Calculated properties

crystal & functional & remark & result \\
\hline
non-crystalline Se-Ge-Ga (25 at.% Ge and 16 at.% Ga, balance Se) & r2SCAN with HSE06's shift & a learned potential made the glass; this method failed a lab check: Tauc gap, between like materials & theoretical Tauc band gap 1.53 eV \\
amorphous Ge14Se58S14Te14 & r2SCAN & a learned potential made the glass & zero-frequency dielectric constant 10.3 \\
non-crystalline AlLaMgON (23.5 at.% Al, 9.8 at.% La, 9.4 at.% Mg, 53.3 at.% O and 4 at.% N) & r2SCAN+rVV10 & a learned potential made the glass & volumetric mass density 4.065 g cm⁻³; Young modulus 118 GPa; avg. CN of cations 4.95; mean bond length 2.079 Å; formation energy per atom (E$_{form}$) -3.15 eV/atom \\
amorphous Si61H39 at 2.115 g/cm³ & r2SCAN & a learned potential made the glass & zero-frequency dielectric constant 11.9 \\
non-crystalline Te-As-Ge (32 at.% As and 24 at.% Ge, balance Te) & r2SCAN+rVV10 & a learned potential made the glass & volumetric mass density 5.246 g cm⁻³; Young modulus 24.4 GPa; average coordination number 2.81; mean bond length 2.598 Å; formation energy per atom (E$_{form}$) 0.0772 eV/atom \\
non-crystalline zirconium hafnium lanthanum oxide (Hf/(Zr+Hf+La) = 0.27, La/(Zr+Hf+La) = 0.15) & r2SCAN with HSE06's shift & a learned potential made the glass & theoretical Tauc band gap 5.20 eV; optical constant n at 633 nm 2.145 \\
non-crystalline aluminum magnesium zirconium oxide (Mg/(Al+Mg+Zr) = 0.21, Zr/(Al+Mg+Zr) = 0.16) & r2SCAN with HSE06's shift & a learned potential made the glass & theoretical Tauc band gap 5.44 eV; optical constant n at 633 nm 1.793 \\
non-crystalline B$_{0.532}$N$_{0.468}$:H (21 at.% H, density 2.910 g/cm³) & r2SCAN with HSE06's shift & a learned potential made the glass; this method failed a lab check: refractive index & optical constant n at 633 nm 2.221 \\
non-crystalline Se-As-Ge (24 at.% As and 11.5 at.% Ge, balance Se) & HSE06 & a learned potential made the glass & theoretical E$_{gap}$ (excl. tail states) 2.23 eV \\
non-crystalline Te-Ge-Si (22 at.% Ge and 9 at.% Si, balance Te) & a learned potential & - & volumetric mass density 5.030 g cm⁻³; total atom concentration 28.43 atoms/nm³; average coordination number 2.692 \\
amorphous Si oxynitride with 25% N & r2SCAN+rVV10 & a learned potential made the glass & volumetric mass density 2.400 g cm⁻³; Young modulus 94.4 GPa; avg. CN of cations 3.98; mean bond length 1.661 Å; formation energy per atom (E$_{form}$) -2.37 eV/atom \\
amorphous Ge24Se56.2Te19.8 & HSE06 & a learned potential made the glass & theoretical E$_{gap}$ (excl. tail states) 1.94 eV \\
a-Fe$_5$Co$_4$B & r2SCAN & a learned potential made the glass & volumetric mass density 7.961 g cm⁻³; average coordination number 12.6; mean bond length 2.504 Å; formation energy per atom (E$_{form}$) 0.0471 eV/atom \\
non-crystalline tin zinc magnesium oxide (Zn/(Sn+Zn+Mg) = 0.37, Mg/(Sn+Zn+Mg) = 0.23) & r2SCAN & a learned potential made the glass & zero-frequency dielectric constant 15.2 \\
non-crystalline SiZrON (33.9 at.% Si, 3.8 at.% Zr, 36.1 at.% O and 26.2 at.% N) & r2SCAN+rVV10 & a learned potential made the glass & volumetric mass density 3.028 g cm⁻³; Young modulus 147 GPa; avg. CN of cations 4.17; mean bond length 1.743 Å; formation energy per atom (E$_{form}$) -2.14 eV/atom \\
non-crystalline ITZO (Sn:In:Zn = 52:38:10) & r2SCAN+rVV10 & a learned potential made the glass & volumetric mass density 6.640 g cm⁻³; Young modulus 115 GPa; avg. CN of cations 5.70; mean bond length 2.102 Å; formation energy per atom (E$_{form}$) -1.74 eV/atom \\